Simulation summary

With r²SCAN, we obtain for trigonal Zr36Be in No. 164 (NM calculation) a formation energy of 0.05 eV per atom.
With the study of a defect in HSE06 (with r2SCAN's lattice and size correction), we obtain for substitutional phosphorus on the hafnium site in monoclinic hafnium oxide in No. 14 a defect's donor level by HSE06, below the conduction-band bottom of 2.97 eV, a defect's acceptor level by HSE06, above the valence-band top of 2.75 eV and a defect's deepest level by HSE06, from the nearer band edge of 2.75 eV.
Calculations on hexagonal TbIrPb in No. 189 with r²SCAN (remark: 4f moments left out) yield a net magnetic moment of 0.00 μB per atom.
Calculations on a (110)-oriented surface of tetragonal Sr8As5I in No. 82 with r2SCAN+rVV10 yield a semilocal electron affinity of 1.76 eV and a semilocal ionisation energy of 3.68 eV.
Calculations on rhombohedral Rb4BeP2 in No. 166 with r2SCAN+rVV10 yield a bulk modulus of 18 GPa.
Calculations on CoCu in R-3m with r²SCAN (remark: the magnetic order is undecided) yield a largest atomic moment of 1.90 μB, a magnetisation of 0.00 T, a size of the spin polarisation at Fermi level of 0.00 % and a lead of parallel spins over the best other order of -3 meV per magnetic atom.
Calculations on PtSe in P42/mmc with r²SCAN yield a theoretical band gap of 0.20 eV.
Calculations on sodium at an interstitial site in orthorhombic Mg2InSbN4 in No. 31 with r²SCAN yield a volume that one added Na atom takes up of 13.7 Å³ and a change of the cell's net moment with one Na atom added of 0.00 μB.
With the study of doping limits (r2SCAN+rVV10, against HSE06's band edges), we obtain for MgAl2Te2S2 in R-3m a n-type doping limit below the conduction-band bottom of 0.36 eV, a p-type doping limit above the valence-band top of 1.09 eV and a lower doping limit of 0.36 eV.
Calculations on a (112)-oriented surface of tetragonal CeAu2Al2 in No. 129 with r²SCAN yield a surface energy of 1.21 J/m².
Calculations on a (211)-oriented surface of tetragonal Ni2B (dinickel boride) in No. 140 (NM calculation) with r²SCAN yield a work function of 5.23 eV.
With r2SCAN+rVV10, we obtain for orthorhombic SnICl in No. 62 a net magnetic moment of 0.00 μB per atom.
With r²SCAN, we obtain for cubic UNi4Pt in No. 216 a bulk modulus of 202 GPa.
With the study of a defect (r2SCAN, against HSE06's band edges), we obtain for nickel at an interstitial site in Lu3Ga5O12 garnet a defect's formation energy in mid-gap, under the growth that favours it of 3.02 eV and an interstitial's formation energy in mid-gap, from its element of 3.02 eV.
Calculations on bromine at an interstitial site in orthorhombic Ca2ZrO4 in No. 55 with r2SCAN, against HSE06's band edges yield a defect's donor level, below the conduction-band bottom of 3.42 eV, a defect's acceptor level, above the valence-band top of 2.05 eV and a defect's deepest level, from the nearer band edge of 2.05 eV.
Calculations on a (111)-oriented surface of cubic Li2NiGa in No. 216 with the study of adsorption in HSE06 (starting from r2SCAN's structures) yield an adsorption energy of H by HSE06 of -0.57 eV, an adsorption energy of S by HSE06 of -2.00 eV and an adsorption energy of H less that of S by HSE06 of 1.43 eV.
Calculations on tetragonal Mg7Hg4Zn4GeS16 in No. 82 with r2SCANh yield a net magnetic moment of 0.00 μB per atom.
Calculations on ThBi in Fm-3m with r2SCAN+rVV10 yield a formation energy of -0.74 eV per atom.
Calculations on MgCd2O3 in Cmc21 with HSE yield a theoretical least direct gap of 2.28 eV.
With r2SCAN+D4, we obtain for ZrSe5 in Cmcm a formation energy of -0.79 eV per atom.
Calculations on monoclinic Ni3In2O8 in No. 12 with r²SCAN yield a largest atomic moment of 1.57 μB, a magnetisation of 0.00 T and a lead of parallel spins over the best other order of -3 meV per magnetic atom.
Calculations on a (10-16)-oriented surface of hexagonal YHf3N4 in No. 194 with r²SCAN yield a surface energy of 2.04 J/m².
Calculations on Cu16Cd7ZnSi8S32 in Cm with HSE yield a net magnetic moment of 0.00 μB per atom.
Calculations on monoclinic Li5ScO4 in No. 10 with r²SCAN yield a shear modulus of 76 GPa and a Young's modulus of 185 GPa.